Calculated properties

A neutral As vacancy (VAs) (site 4 of 4) in GaAl$_{6}$As$_{7}$ in I$\bar{4}$m2, tetragonal (28-atom cell, from the pure elements) was studied in HSE06 (remark: doubtful: it includes the strain energy of another functional's geometry), where its E$_{f}$ equals 4.23 eV.
Within HSE06, the (10$\bar{1}$0) facet of RbAgF$_{2}$ in R$\bar{3}$m, rhombohedral (5.9 Å film) is found to have a theoretical energy gap of 2.98 eV.
The (100) facet of InAl$_{2}$NP$_{2}$ in I$\bar{4}$m2, tetragonal (5.6 Å film) was studied in r2SCAN, where its electron affinity equals 4.42 eV.
Within r2SCAN, the neutral Ru self-interstitial ($\mathrm{Ru_{i}}$) in ordered LaRuGe$_{0.5}$Si$_{0.5}$ in P4mm, tetragonal (24-atom cell) is found to have a density of electronic states g(E) within roughly 0.4 eV on either side of the Fermi level of 0.590 states/eV per atom.
Within PBEsol, a neutral Co vacancy (next to 6 Al, 6 Co and 2 Nb) in NbCo6Al5 in Cmmm (36-atom cell) is found to have an average nearest-neighbor outward relaxation at the defect site of -0.023 Å and a largest displacement of a host atom of 0.119 Å.
Within GAM, the (11$\bar{2}$0) facet of RuNi$_{2}$Cu in R3m, rhombohedral (6.4 Å film) (remark: doubtful) is found to have a magnetization M of 0.55 μB/atom.
A 2D slab of NiCl$_{2}$ (nickel chloride) in P6$_{3}$mc, hexagonal (2 layers) was studied in r2SCAN+rVV10, where its theoretical energy gap equals 2.28 eV. Measurements on bulk NiCl2 (phase not stated) find a band gap of 4.7 eV (charge-transfer gap).
Within AM05, Mg2Rh5ZnB2 in P4/mbm is found to have a density of electronic states g(E) within roughly 0.4 eV on either side of the Fermi level of 0.353 states/eV per atom.
Within Stillinger-Weber (force field), Cd$_{5}$HgTe$_{6}$ in P31m, trigonal is found to have an atomic volume of 33.9 Å³/atom.
Within HSEsol, the (11$\bar{2}$0) facet of VB$_{3}$ in R$\bar{3}$m, rhombohedral (5.8 Å film) is found to have a theoretical energy gap of 0.00 eV.
Within PBEsol, Y on the Yb site (YYb) in Yb$_{2}$ZnS$_{2}$Te$_{2}$O$_{14}$ in P$\bar{1}$, triclinic (1 in 4) is found to have a theoretical widest gap in the density of states around E$_{F}$ of 3.925 eV.
TiPd7 in C2/m was studied in HSE06, where its density of electronic states g(E) within roughly 0.4 eV on either side of the Fermi level equals 0.527 states/eV per atom.